Simulation summary

Within DFT-PBEsol, an atomically thin sheet of Sn2SO (biaxial in-plane strain ε = -1%) is found to have a mean distance to the nearest neighbour of 2.262 Å, a height between the outermost atoms of 2.796 Å, a shortest distance from S to its first shell of neighbours of 2.567 Å and a longest distance from S to its first shell of neighbours of 2.614 Å.

Within DFT-PBEsol, an atomically thin sheet of NiBrI (constrained to the NiClI lattice) is found to have a mean distance to the nearest neighbour of 2.553 Å, a height between the outermost atoms of 2.926 Å and a mean distance from the Br site to its 3 nearest neighbours of 2.515 Å.

PbGeSeS3 (space group #1) (constrained to the SnGeSeS3 lattice) was studied in DFT-PBEsol, where its mean distance to the nearest neighbour equals 2.295 Å and its mean distance from the Pb site to its 4 nearest neighbours equals 2.553 Å.

orthorhombic tungsten ditelluride (shear strain of +2.25% between the [010] and [100] directions) was studied in PBE+D3(BJ), where its mean distance to the nearest neighbour equals 2.741 Å, its shortest distance from Te to its first shell of neighbours equals 2.710 Å and its longest distance from Te to its first shell of neighbours equals 2.821 Å.

Sc2InN3 (space group #12) (shear strain of +3% between the [010] and [100] directions) was studied in DFT-PBEsol, where its mean distance to the nearest neighbour equals 2.236 Å, its shortest distance from N to its first shell of neighbours equals 2.194 Å and its longest distance from N to its first shell of neighbours equals 2.340 Å.

Within PBE+D3(BJ), ScB7N8 (space group #8) (+3% [010] uniaxial strain, lateral dimensions fixed) is found to have a mean distance to the nearest neighbour of 1.488 Å, a shortest distance from B to its first shell of neighbours of 1.393 Å and a longest distance from B to its first shell of neighbours of 1.670 Å.

Within DFT-r2SCAN, NaLiSb2Se4 (space group Pmm2) (+2% uniaxial strain along [001], other dimensions held) is found to have a mean distance to the nearest neighbour of 2.760 Å, a shortest distance from Li to its first shell of neighbours of 2.654 Å and a longest distance from Li to its first shell of neighbours of 2.863 Å.

ordered Ta0.5Nb0.5C (space group #187) ((10-10)-plane biaxial strain: +2.4%, cell clamped out of plane) was studied in DFT-PBE, where its mean distance to the nearest neighbour equals 2.248 Å, its shortest distance from Ta to its first shell of neighbours equals 2.211 Å and its longest distance from Ta to its first shell of neighbours equals 2.363 Å.

An atomically thin sheet of gallium selenide (GaSe) (biaxial in-plane strain ε = -0.8%) was studied in DFT-PBEsol, where its mean distance to the nearest neighbour equals 2.451 Å, its height between the outermost atoms equals 4.838 Å, its shortest distance from Se to its first shell of neighbours equals 2.461 Å and its longest distance from Se to its first shell of neighbours equals 2.461 Å.

A sheet of LaTe3 (+0.5% biaxial strain in its plane) was studied in DFT-PBE, where its mean distance to the nearest neighbour equals 3.214 Å, its height between the outermost atoms equals 9.534 Å, its shortest distance from La to its first shell of neighbours equals 3.281 Å and its longest distance from La to its first shell of neighbours equals 3.436 Å.

Within DFT-PBE, Na2TaNbO6 (space group R3) (+2% biaxial strain in the (0001) plane, other dimensions held) is found to have a mean distance to the nearest neighbour of 2.024 Å, a shortest distance from Nb to its first shell of neighbours of 1.917 Å and a longest distance from Nb to its first shell of neighbours of 2.155 Å.

Within DFT-PBEsol, a sheet of Sn2Pb2P2IBr is found to have a mean distance to the nearest neighbour of 2.714 Å, a height between the outermost atoms of 9.356 Å, a lattice constant a of 4.202 Å, a lattice constant b of 4.786 Å and a mean distance from the Pb site to its 3 nearest neighbours of 2.705 Å.